First-principles data

F_O defect in melt-quenched amorphous InGaZnO$_4$ (quench rate: 270 K/ps), O site with Ga–O = 1.88 Å, In–O = 2.08, 2.36 Å and Zn–O = 2.28 Å before defect formation
functional: DD-PBE0
remark: a learned potential made the glass; not checked against measurements; one site in one model; includes a lasting rearrangement of the glass
Fermi level, counted upwards from the conduction band minimum, at which the ion takes two electrons and parts into a neutral O vacancy and a distant ion (charge +1): -0.12 eV